Computed values

compound & symmetry & theory & result \\
\hline
CdMnS2 & P3m1, trigonal & r²SCAN & volume 23 Å³/atom \\
quadruple perovskite SmCu3Mn4O12 & Im-3, cubic & r2SCAN+U & energy of formation -1.9 eV/atom \\